1. InGaAl₄N₆ [Cm]: DFT (PBE) (remark: doubtful) hole effective mass (harmonic mean over directions) 1.312 m0
2. BeGeF<sub>4</sub> [Pnma]: DFT-LDA (remark: doubtful) hole effective mass (harmonic mean over directions) 3.335 m0
3. HfZrTi2O8 [Cmm2], +1% uniaxial strain along [100]: AM05 hole effective mass (harmonic mean over directions) 2.672 m0, strain energy 1.171 meV atom⁻¹, uniaxial stress (+ tensile, − compressive) 3.692 GPa
4. SrAl2HfO6 [Imm2], -1.6% biaxial strain in the (001) plane: DFT (PBE) (remark: doubtful) hole effective mass (harmonic mean over directions) 1.181 m0